First-principles data

PET-OMat-S+D3(BJ) (machine-learned potential) predicts that Al3B2As5 [Imm2] (on the lattice of Ga3B2As5) (remark: without LO-TO splitting) has a highest zone-center phonon frequency of 612 cm⁻¹.

PBEsol gives Hg4ZnS4Se [R3m, no. 160] (remark: without LO-TO splitting) a highest zone-center phonon frequency of 309 cm⁻¹.